Calculated properties

orthorhombic Ba4SrFeSb2O12 (No. 41) by r2SCAN+U => maximum on-site magnetic moment 3.15 μ_B, J_s 0.00 T, energy of the lowest non-ferromagnetic order relative to the ferromagnetic state -1 meV per magnetic atom
orthorhombic erbium(III) chloride (No. 70) by HSE06 (remark: 4f levels left out) => theoretical bandgap 6.1 eV